Computed values

β2 phase of the otherwise clean GaAs(001)-(2×4) surface, reaction SH* → S* + H* (decomposition of an adsorbed fragment; the group's H moves to a surface As atom that is three or more bonds from its site, and its S atom bonds to a surface Ga atom that is two bonds from its site) at a threefold atom at the trench's edge and the dimer atom that it bears (Ga-SH and As-H), 2.55 nm² supercell / HSE06-D3(BJ)//r2SCAN+rVV10 (remark: r2SCAN+rVV10 missed its lab check on barriers) / activation energy E$_{a}$ 0.94 eV / reverse activation energy 0.23 eV
substitutional Al on the Zr site with a paired O vacancy at the 180° domain boundary on the (010) plane in polar Pca2₁ ZrO$_{2}$, Pbca-like wall with tetragonal mode reversed and polar layers in registry, q = +1, defect pair at (0, 0, 0) and (-0.25, -0.25, -0.25) in the nonpolar parent cell, 3-fold coordinated O site, one pair per 54 Å² of wall, wall motion with O passing through the cation plane / LDA on r2SCAN+rVV10 geometries (remark: not checked against measurements) / domain-wall propagation barrier in the absence of the defect, at equal wall area 0.690 eV
the reactant complex of the gas-phase protolysis TiI4 + PH3 → Ti(PH2)I3 + HI, singlet / ωB97M-V//ωB97X-D3(BJ) (remark: not checked against measurements) / enthalpy relative to the separated reactants at 298 K -26.8 kJ mol⁻¹
rutile TiO$_{2}$ [#136], ($\mathrm{Al_{Ti}}$–$\mathrm{H_{i}}$) defect complex, charge 0, C1 symmetry, atom: the defect's H, with 1 O and 1 Ti as neighbours / r²SCAN (remark: the perfect host has unstable modes in r2SCAN) / ∠O–H–Ti 65 deg / H···A distance (A = nearest acceptor faced by O–H, here O) 2.14 Å / O···O distance to the nearest acceptor that the O–H bond points toward 3.11 Å / angle at H between the donor O and the nearest acceptor (O) that the O-H group faces 172 deg
α-cristobalite SiO$_{2}$(101) with 4.9 NH$_{2}$ per 100 Å², etch step (*O)3Si(OH) + H2O(g) → (*O)2Si(OH)2 + *OH (H2O breaking the Si-O back bond, with a neighbouring group of the surface as the proton's relay), cell area 1.63 nm² / transition-state theory on RPBE//r2SCAN+rVV10 (remark: r2SCAN+rVV10 missed its lab check on barriers; a higher saddle may lie on the way; the surface is metastable, as it has a lower form) / base-10 logarithm of the reaction rate in s⁻¹ per unoccupied site, starting from the gaseous reactant at 1 Torr and 25 °C -28.1 / base-10 logarithm of the reaction rate in s⁻¹ per unoccupied site, starting from the gaseous reactant at 1 Torr and 250 °C -15.3 / base-10 logarithm of the reaction rate in s⁻¹ per unoccupied site, starting from the gaseous reactant at 1 Torr and 600 °C -8.3 / log₁₀ of the surface reaction rate constant k (s⁻¹) from the adsorbed state at 25 °C -20.3 / log₁₀ of the surface reaction rate constant k (s⁻¹) from the adsorbed state at 250 °C -6.1
monoclinic ZrO$_{2}$, ($\mathrm{Si_{Zr}}$–$\mathrm{Ti_{Zr}}$) defect complex, charge 0, atom: Ti with 7 O at 1.87 to 2.38 Å and 1 Si at 2.87 Å, part of the defect / PBEsol ΔSCF on r2SCAN geometries (remark: such values missed their lab check, which had only other elements) / ΔE$_{B}$(Ti 2p) relative to Ti_Zr (q = 0) 0.03 eV
CuAu-I ordered In$_{0.5}$Ga$_{0.5}$As, $\mathrm{In_{As}}$, alloy with ordered site occupancies, energetically preferred defect structure taken separately for each charge / DD-r2SCAN (remark: the spin is unsure; one charge would lose its carrier to a band; not checked against measurements) / (+2/+1) charge transition level above the VBM -0.01 eV / rate of change with pressure of E$_{T}$ − E$_{V}$ for the (+2/+1) level -29 meV/GPa / pressure dependence of the (+2/+1) level depth below E$_{C}$, d(E$_{C}$ − E$_{T}$)/dP 129 meV/GPa
hydroxylated monoclinic HfO2(001), with 7.6 bridging OH per nm², band of the Mo-O stretch of O bonded to Hf and Mo (one mode per cell) at the reacting site before the step O-H* + O-MoO2Cl* → (O)2MoO2* + HCl (earlier: MoO2Cl2 binds at O-H and loses Cl as HCl), 1.1 nm² cell / rev-vdW-DF2 (remark: not checked against measurements) / IR intensity per cell from the dynamic dipole normal to the surface 18 km/mol
the reaction Cu(hfac)(vtms)* → Cu(CF3C(O)CC(CF3)O)(vtms)* + H* on Al-terminated θ-CuAl2(001) precovered with 21.9 Cu per nm², 1.83 nm² cell, hfac: hexafluoroacetylacetonate, vtms: vinyltrimethylsilane, SiC5H12 / RPBE//rev-vdW-DF2 (remark: the surface itself rearranges; counts from the reactant's rearranged layer; the top may be too high, as its layer is in a higher form than the reactant's; the layer is metastable) / apparent activation barrier, referenced to the gas-phase reactant 1.99 eV
In-Ga-O in the amorphous phase (In:Ga at. ratio 1:2), O atom (bonded to 3 Ga; 2.86 Å from the defect) at an O vacancy holding one H (charge -1; as H on metal; the missing O was bonded to 3 Ga; nearest metals Ga at 1.9 Å, Ga at 2.2 Å, Ga at 2.5 Å, Ga at 2.5 Å and Ga at 2.9 Å) / HSE06 on r2SCAN geometries (remark: such values missed their lab check; a learned potential made the glass; metals trap two of the electrons, and in HSE06 such forms are almost never as stable as charge +1; includes a lasting rearrangement of the glass) / ¹⁷O quadrupolar coupling constant C_Q 6.66 MHz
bilayer of GaSe-type GaInS2 (S-In-Ga-S from the bottom) on SnS2 midway between AbC AbbA and AbC BccB stacking, stacking listed bottom to top, anions in uppercase, layers strained to a common in-plane lattice constant / HSE06-D3(BJ) on r2SCAN+rVV10 geometries (remark: not checked against measurements) / ΔV (top vacuum − bottom vacuum) 447.9 mV
gaseous MoO2(OH)2, name: dihydroxodioxomolybdenum / binary-encounter-Bethe (BEB) theory on G0W0 levels//ωB97X-D3(BJ) (remark: not checked against measurements) / rate coefficient for ionization by electron impact (Maxwell–Boltzmann distribution, k_BT_e = 2 eV) 1.1e-16 m³/s / rate coefficient for ionization by electron impact (Maxwell–Boltzmann distribution, k_BT_e = 3 eV) 1.3e-15 m³/s / rate coefficient for ionization by electron impact (Maxwell–Boltzmann distribution, k_BT_e = 5 eV) 1e-14 m³/s / rate coefficient for ionization by electron impact (Maxwell–Boltzmann distribution, k_BT_e = 10 eV) 6.4e-14 m³/s
Rh(111) (clean surface), surface Rh atom (bonded to 9 Rh, and to F of the adsorbate; level with the adsorbate-free surface's top heavy atom; one of 5 alike) beside the adsorbed product of the step WF6 → WF5* + F*, θ = 1.01 nm⁻² / RPBE ΔSCF on r2SCAN+rVV10 geometries (remark: its lab check passed, but had no case like this; the product may have lower forms) / Rh 3d5/2 core-level binding energy (CLBE, Fermi-level reference, aligned to one measured peak) 306.84 eV / Rh 3d5/2 chemical shift referenced to the substrate's own Rh 3d5/2 line -0.38 eV
water attack that cleaves the Ti–N bond of the oxidized titanium nitride surface model TiF$_{3}$-NH$_{2}$ in an aqueous medium, model with 3 extra explicit waters, bond hydrolysis in pure water / PBE0-D3(BJ)/SMD//B3LYP-D4 (remark: this method missed its lab check; the change with temperature is unreliable; the metal has fewer neighbors than in many solids, so may react far more easily than its film; the metal may hold too few waters; ωB97M-V's barriers on metals are below measured ones) / common logarithm of the transition-state theory (TST) rate per bond per second in pure water at 80 °C 6.0 / common logarithm of the transition-state theory (TST) rate per bond per second in pure water at 160 °C 7.1
4H-SiC [#186], vanadium substituting for Si paired with a C vacancy, 4H polytype, charge +2, spin 1/2, on the hexagonal site of C and the quasi-cubic site of Si, about Cs symmetry, nucleus: Si with 4 C at 1.87 to 1.89 Å, 3.11 Å from the atom with the most spin, mean of 2 alike / DD-PBE0 on HSE06 geometries / local spin population from Voronoi analysis 0.007 electrons
amorphous multicomponent oxide with In, Ga and Zn cations in a mole ratio of 4:1:1, O atom (bonded to 1 In, 1 Ga and 2 Zn; 2.55 Å from the defect) at an O vacancy holding one H (charge -1; as H on metal; the missing O was bonded to 3 In and 1 Zn; nearest metals In at 1.9 Å, Zn at 2.2 Å, In at 2.3 Å, In at 2.5 Å and Ga at 3.2 Å) / r²SCAN (remark: such values missed their lab check; a learned potential made the glass; it may ionize in a larger cell; metals trap two of the electrons, and in HSE06 such forms are almost never as stable as charge +1; the sign means little, as η is near 1) / ¹⁷O quadrupolar coupling constant C_Q 2.49 MHz / quadrupolar asymmetry parameter η$_{Q}$ 0.97
BeSe [F-43m], in shear on (111) along [1-10], other stresses relaxed / r²SCAN (remark: not checked against measurements) / critical engineering shear strain at the stress peak 36.8 %
gaseous InMe2(OH2), name: aquadimethylindium / G0W0@ωB97X-D3(BJ)//ωB97X-D3(BJ) (remark: not checked against measurements) / binding energy of occupied level 1, counted from the highest, with levels of like energy grouped 6.5 eV / binding energy of occupied level 2, counted from the highest, with levels of like energy grouped 8.7 eV / binding energy of occupied level 3, counted from the highest, with levels of like energy grouped 9.2 eV / binding energy of occupied level 4, counted from the highest, with levels of like energy grouped 11.3 eV / binding energy of occupied level 5, counted from the highest, with levels of like energy grouped 11.9 eV / binding energy of occupied level 6, counted from the highest, with levels of like energy grouped 13.3 eV
SiH$_{3}$CH$_{3}$* → SiH$_{2}$CH$_{3}$* + H* elementary reaction on Si-terminated IrSi ((011) facet, axes b < a < c) with an Si precoverage of 7.6 per nm², supercell area of 1.57 nm² / r2SCAN+rVV10//rev-vdW-DF2 (remark: the same calculation in rev-vdW-DF2 missed its lab check on clean surfaces' barriers; the clean surface's value is doubtful) / coverage-induced shift of the transition-state energy from its clean-surface value, both relative to the gas phase 0.22 eV
a-In-Hf-Zn-O (In:Hf:Zn = 3:1:2) containing an H_i defect, averaged across sites / HSE06 + transition-state theory with r2SCAN prefactors (remark: a learned potential made the glass; not checked against measurements; in r2SCAN it would probably ionise first at some sites) / log10 k$_{hop}$(100 °C) in s⁻¹, minimum-E$_{a}$ H migration between metal cations, defect charge -1 0.4 / log10 k$_{hop}$(250 °C) in s⁻¹, minimum-E$_{a}$ H migration between metal cations, defect charge -1 4.0 / log10 k$_{hop}$(400 °C) in s⁻¹, minimum-E$_{a}$ H migration between metal cations, defect charge -1 6.0
a-InGaZnO$_{4}$ (6.9 OH/nm²), surface Ga atom (bonded to 4 O, and to N of the adsorbate; 0.8 Å below the adsorbate-free surface's top heavy atom) beside intact adsorbed Hf(NEtMe)4, θ = 0.43 nm⁻² / r2SCAN ΔSCF on r2SCAN+rVV10 geometries (remark: its lab check passed, but had no case like this; one small patch, and a learned potential made the glass; the surface is metastable, as it has a lower form; at best metastable, as a reacted form is lower) / Ga 2p3/2 chemical shift referenced to the substrate's own Ga 2p3/2 line 0.05 eV / Ga 2p3/2 CLS in the initial-state approximation, relative to the substrate peak -0.19 eV / final-state (screening) contribution to the Ga 2p3/2 binding energy shift from the substrate line 0.24 eV
ZnTe:In (F-43m, [In] = 1.1×10²¹ cm⁻³, 6.25% of the Zn sublattice), periodic doping, neutral charge state, lattice vectors held at pristine r2SCAN+rVV10 values, SOC off / LAK on r2SCAN geometries (remark: not checked against measurements; its carriers are neither clearly free nor bound; the conduction band edge is ill-defined) / energy change from undoped to doped crystal for the lowest majority-spin sublevel of the conduction band minimum -0.637 eV / spectral weight of the lowest sublevel of the split conduction band edge (majority spin) 33 % / majority-spin energy shift due to doping of the second-lowest-lying level of the split conduction band bottom 0.086 eV / majority-spin spectral weight of the second-lowest split conduction-band-edge level 64 %
Co(0001) (clean surface), I atom (bonded to Hf, and to 2 Co of the surface; one of 3 alike) of intact adsorbed HfI4, θ = 1.19 nm⁻² / PBEsol ΔSCF on r2SCAN+rVV10 geometries (remark: its lab check passed, but had no case like this) / I 3d5/2 core-level binding energy (CLBE, Fermi-level reference, aligned to one measured peak) 619.96 eV
added Ga atom in a-Zn$_{2}$SiO$_{4}$, most stable site in each amorphous cell, cell-averaged / PBEsol on r2SCAN geometries (remark: not checked against measurements; a learned potential made the glass; a charge between them is left out, as it didn't stay on the guest) / (+3/+1) charge transition level above the VBM 1.48 eV
ZrSi$_{2}$ [#63], vacancy-mediated Sc diffusion, Zr-site substitution with a V_Zr partner, c < a < b setting / r²SCAN / Bader charge of Sc in the lowest-energy configuration 1.47 e / μ(Sc) in the lowest-energy state 0 Bohr magnetons / ground-state relaxation volume -8.0 Å^3 / shortest Sc-Si distance in the lowest-energy state 2.72 Å
solid Fe(C17H23)2 (C17H23 has SMILES Cc1ccc(C)[c-]2c(C(C)C)cc(C(C)C)c12), molecular crystal, space group P$\bar{1}$, Z = 4 in the primitive cell / rev-vdW-DF2 / volumetric mass density 1.242 g cm⁻³
surface reaction Al(C$_{2}$H$_{5}$)(CH$_{3}$O)* → Al(CH$_{3}$O)* + C$_{2}$H$_{5}$* over Al-terminated D0_23-ZrAl$_{3}$(110) / optB88-vdW//rev-vdW-DF2 (remark: this method puts whole depositions too far uphill) / ΔE of reaction with adsorbates at infinite separation 0.73 eV
bare Ge(100), with buckled dimers (p(2×2)), N atom (bonded to H and 2 C, and to Ge of the surface) of intact adsorbed HNMe2, coverage 0.78 per nm² / r2SCAN ΔSCF on r2SCAN+rVV10 geometries (remark: not checked against measurements) / ΔE$_{B}$(N 1s) vs. gas-phase HNMe2 N bonded to H and 2 C 0.82 eV / initial-state part of the N 1s shift (relative to N bonded to H and 2 C in gaseous HNMe2) 3.53 eV / final-state (screening) part of the N 1s shift (relative to N bonded to H and 2 C in gaseous HNMe2) -2.71 eV
β-Si$_{3}$N$_{4}$(0001) with surface densities of 6.0 NH$_{2}$/nm² and 6.0 NH/nm², etch step (*N)2(*NH)SiF + HF(g) + HF(g) → (*N)(*NH)SiF2 + *NH + HF(g) (HF breaking the Si-N back bond (to *N), with a second HF as the proton's relay), 1.50 nm² supercell / HSE06-D3(BJ)//r2SCAN+rVV10 (remark: not checked against measurements) / reaction energy at infinite separation of both reactants and products 0.20 eV / reaction energy ΔE = E(separated products) − E(separated reactants), best site found -0.13 eV / E(adsorbed products) − E(separated reactants) -0.12 eV
SiH$_{3}$CH$_{3}$* dissociation to SiH$_{2}$CH$_{3}$* + H* on the Ru/Si termination of CsCl-type RuSi(110), Cl-precovered at 7.2 nm⁻², supercell area of 0.97 nm² / r2SCAN+rVV10//rev-vdW-DF2 (remark: the same calculation in rev-vdW-DF2 missed its lab check on clean surfaces' barriers; the surface itself rearranges; the layer rearranges into a higher form than its reference, and a lower one may exist) / E$_{TS}$ − E(separately adsorbed products) 0.68 eV / apparent activation barrier, referenced to the gas-phase reactant -0.41 eV / coverage-induced shift of the transition-state energy from its clean-surface value, both relative to the gas phase 1.00 eV
bare β-Ga$_{2}$O$_{3}$(010), ordered monolayer of the alcohol C18H38O (R-OH → RO* + H*, R = octadecyl, H* on a surface anion), packing density 4.37 molecules/nm², 3 per supercell / rev-vdW-DF2 (remark: this kind of calculation missed its lab check) / monolayer height, measured from the uncoated surface's highest atom to the molecules' highest atom with H omitted 18.8 Å
hydroxylated α-Al$_{2}$O$_{3}$(0001), with 15.3 bridging OH per nm², reaction O-H* + O-AlH2(NEtMe2)* → (O)2AlH(NEtMe2)* + H2 (later ligand exchange; following O-H* + AlH3(NEtMe2) → O-AlH2(NEtMe2)* + H2; the grafted Al is bonded to one O and one OH of the surface), cell area 1.37 nm² / r2SCAN+rVV10 (remark: the product probably has a lower form) / top of the slab's occupied states referenced to vacuum after the step once any gaseous product has left -5.30 eV / post-reaction slab LUMO (vs. vacuum, any volatile product removed) -0.48 eV / change in slab dipole per cell along the outward normal from before to after the step, once any volatile product has left 0.10 e Å